Simulation summary

ZrSb (P63/mmc)
functional: r2SCAN meta-GGA
density: 6.92 g/cm³
cohesive energy: 4.91 eV/atom
states at Fermi level: 0.65 per eV per atom

LaCuSnS3 (Pmmn)
functional: DFT (PBEsol)
density: 5.29 g/cm³

β-FeMoO4
functional: r2SCAN+U
density: 4.33 g/cm³
energy above competing phases: 15 meV/atom
lab value: density 4.368 g/cm³ (β (MnMoO4 type, monoclinic), X-ray density)

GdAuAl4Ge2 (R-3m)
functional: r2SCAN meta-GGA
density: 6.33 g/cm³
energy above competing phases: -13 meV/atom
cohesive energy: 4.20 eV/atom
states at Fermi level: 0.19 per eV per atom

LaMnGa2Al (I-4m2)
functional: r2SCAN meta-GGA
density: 5.94 g/cm³
cohesive energy: 3.87 eV/atom
states at Fermi level: 0.391 per eV per atom

FeW2O6 (P42/mnm)
functional: r2SCAN meta-GGA
density: 8.76 g/cm³
energy above competing phases: 42 meV/atom
cohesive energy: 6.22 eV/atom

BiTe2 (P4/nmm)
functional: DFT (PBE)
density: 8.02 g/cm³
energy above competing phases: 145 meV/atom
cohesive energy: 2.51 eV/atom
states at Fermi level: 0.60 per eV per atom

(CNCl)2(CO2) (P-3m1)
functional: r2SCAN+D4
density: 1.69 g/cm³
energy above competing phases: 315 meV/atom

NiAu2Zn (P4/mmm)
functional: r2SCAN meta-GGA
density: 14.67 g/cm³
energy above competing phases: 21 meV/atom
cohesive energy: 3.36 eV/atom
states at Fermi level: 0.26 per eV per atom

Li2BaTiS4 (I-42m)
functional: DFT (PBE)
density: 2.92 g/cm³
energy above competing phases: 7 meV/atom
cohesive energy: 4.39 eV/atom

PdSn (Pnma)
functional: r2SCAN meta-GGA
density: 9.60 g/cm³
energy above competing phases: -45 meV/atom
cohesive energy: 4.19 eV/atom
states at Fermi level: 0.25 per eV per atom

K3ZnH5 (I4/mcm)
functional: DFT (PBE)
density: 1.94 g/cm³
energy above competing phases: 0 meV/atom
cohesive energy: 1.90 eV/atom

K5CuO2S (P4/mmm)
functional: r2SCAN+rVV10
density: 2.30 g/cm³
energy above competing phases: 4 meV/atom
cohesive energy: 3.18 eV/atom

K2Be(CO3)2 (C2/c)
functional: r2SCAN+rVV10
density: 2.29 g/cm³
energy above competing phases: 3 meV/atom
cohesive energy: 5.51 eV/atom

SrMgVN3 (P21)
functional: r2SCAN meta-GGA
density: 3.96 g/cm³
energy above competing phases: 30 meV/atom
cohesive energy: 4.98 eV/atom

Li4GeS4 (P42/nmc)
functional: r2SCAN meta-GGA
density: 2.13 g/cm³
cohesive energy: 3.66 eV/atom
lab value: Li4GeS4 (orthorhombic, Pnma): density 2.248 g/cm³ (X-ray density)

spinel Fe2GeO4
functional: r2SCAN+U
density: 5.49 g/cm³
energy above competing phases: -41 meV/atom
lab value: density 5.51 g/cm³ (spinel, X-ray density, natural brunogeierite)

cubic perovskite RbGeCl3
functional: r2SCAN+rVV10
density: 3.14 g/cm³
energy above competing phases: 46 meV/atom
cohesive energy: 3.28 eV/atom

Li3FeN2 (P21/m)
functional: r2SCAN meta-GGA
density: 3.13 g/cm³
cohesive energy: 3.66 eV/atom

Pb2TiReO6 (Pmm2)
functional: r2SCAN+U
density: 9.83 g/cm³
energy above competing phases: 52 meV/atom

Zn2NiF6 (P-31m)
functional: r2SCAN+rVV10
density: 5.11 g/cm³
energy above competing phases: 35 meV/atom
cohesive energy: 3.98 eV/atom

Rb2CuBeBr6 (P21/m)
functional: r2SCAN+rVV10
density: 3.91 g/cm³
energy above competing phases: 28 meV/atom
cohesive energy: 3.14 eV/atom

ZnP4 (P41212)
functional: r2SCAN meta-GGA
density: 3.43 g/cm³
cohesive energy: 3.15 eV/atom

CsAlS2 (P4222)
functional: DFT (PBE)
density: 2.99 g/cm³
energy above competing phases: 57 meV/atom
cohesive energy: 3.86 eV/atom